First-principles data

| Compound | Symmetry | System | Functional | Result |
|---|---|---|---|---|
| orthorhombic MgCdHgS3 | C2221, No. 20 | - | MN12-SX | calculated minimum direct band gap 2.007 eV |
| trigonal Hf3TeS5 | P31m, No. 157 | - | HSE06+D3(BJ) | calculated minimum direct band gap 1.991 eV |
| B7As3Sb4 | R3 | - | GGA-PBEsol | calculated minimum direct band gap 1.948 eV |
| tetragonal magnesium acetylide | P42/mnm, No. 136 | ε_biax = +3% in the (100) plane | HSE | calculated minimum direct band gap 4.032 eV; total energy per atom referenced to zero strain 5.373 meV/atom; mean biaxial stress (tension positive) 2.230 GPa |